First-principles data

Calculations on Pd2InAl [P4/mmm] (temperature: 1200) with PET-MAD yield a thermal expansion anisotropy (α_max − α_min along the cell axes) from 300 K to 1200 K in MD with a universal potential of 16.1 ppm/°C.

Calculations on ReRuAlSi2 [I4mm] (temperature: 1200) with PET-MAD yield a thermal expansion anisotropy (α_max − α_min along the cell axes) from 300 K to 1200 K in MD with a universal potential of 2.1 ppm/°C.